Calculated properties

Q: What does transition-state theory on HSE06-D3(BJ)//r²SCAN+rVV10 give for tetrakis(dimethylamido)molybdenum adsorbed on a-Al2O3 with a surface OH coverage of 7.2 per nm² (1.11 nm² surface unit cell, gas-phase pressure of 10 Pa) (remark: not checked against measurements; a lower, reacted state exists; a structure isn't fully relaxed; one patch of a glass that a learned potential made; the slab has a lower form)?
A: The log10 of the equilibrium fractional coverage by the intact molecule, ignoring reactions (250 °C) is -5.8.

Q: What does transition-state theory on HSE06-D3(BJ)//r²SCAN+rVV10 give for (cyclopentadienyl)tris(dimethylamido)hafnium adsorbed on a-Si3N4 surface at coverages of 4.3 nm⁻² for F and 4.3 nm⁻² for NH (1.16 nm² surface unit cell, gas-phase pressure of 10 Pa) (remark: not checked against measurements; one patch of a glass that a learned potential made; the adsorbed molecule has a nearly broken bond; the slab has a lower form)?
A: The log10 of the equilibrium fractional coverage by the intact molecule, ignoring reactions (250 °C) is -8.1.